Calculated properties

According to rev-vdW-DF2, the surface reaction RuF5(ads) + SiH3(ads) → RuF4(ads) + SiH3F(ads) on Ru(0001) (remark: this method missed its lab check; a lower path, on which other bonds change too, may exist; a reactant or product has no intact minimum; further bonds break past the saddle) has an activation barrier from the separately adsorbed reactants of 0.87 eV.
At the optB88-vdW//rev-vdW-DF2 level, the reaction CH2CCH* + O* → CHCCH* + OH* on Mo(321) (remark: the same calculation in rev-vdW-DF2 missed its lab check) shows an activation barrier from the separately adsorbed reactants of 1.63 eV.